Simulation summary

| crystal | symmetry | case | theory | remark | result |
|---|---|---|---|---|---|
| Ge2SbGaTe4Se | P3m1 | - | LDA | doubtful: it includes the strain energy of another functional's geometry | energy of mixing from Ge2SbGaTe5 and Ge2SbGaSe5 in the P3m1 structure 8.563 meV/atom |
| InAlO3 | R3c | (11-20) surface, 5.1 Å film | LDA | - | ionization energy 6.7 eV |
| Si2GeSn | Pmm2 | point defect Ge_i⁰, 32-atom cell, from the pure elements | PET-OMat-S (machine-learned potential) | - | defect formation energy 2.5 eV |
| HfZrN2(100) | Pmmn | 7.9 Å film | PBE | doubtful: it includes the strain energy of another functional's geometry | surface energy 2.6 J/m2 |
| SiGe(010) | Ama2 | 5.5 Å film, hydrogen-capped | PBE0@PBE | - | ionization energy 6.0 eV |
| GeSiO4 | P-421m | (100) surface, 6.5 Å film | PBEsol | - | mean distance to the nearest neighbour 1.764 Å; distance between the film's outermost nuclei 6.212 Å; shortest distance between two atoms 1.703 Å |
| Ba2HF3 | R3m | - | GLLB-SC | - | mean electron mass 1.42 m_e |
| Mo2S3Se | P3m1 | point defect V_Mo⁰ (next to 6 S), 24-atom cell | PBE+D3(BJ) | - | mean outward shift of the defect site's first shell of neighbours -0.001 Å; largest shift of a host atom 0.038 Å |
| Pd4Sb4TeSe3 | R3 | - | PBEsol | - | energy of formation -0.4 eV/atom |
| ε-tantalum mononitride(10-10) | P-62m | 6.0 Å film | PBE | - | density of states within about 0.2 eV of the Fermi level 0.564 states/eV per atom |
| KLaTi2O6(100) | I-42m | 11.1 Å film | LDA | doubtful: it includes the strain energy of another functional's geometry | surface energy 1.2 J/m2 |
| In4P3As | Pm | N substituting for P (site 3 of 3), 1 in 12 | rSCAN | doubtful: it includes the strain energy of another functional's geometry | substitution energy 1.3 eV |